When rhombohedral Nb3Mo3AlSn (R3, No. 146) is calculated with r2SCAN (remark: metallic, and in good metals electrons carry most of the heat), the ratio of bulk modulus to shear modulus is 2.11, the longitudinal acoustic velocity is 6.09 km s⁻¹, the transverse acoustic velocity is 3.28 km s⁻¹, the Debye sound velocity vD is 3.67 km s⁻¹, the Debye characteristic temperature is 425 K and the amorphous limit of the lattice thermal conductivity is 1.1 W/m-K.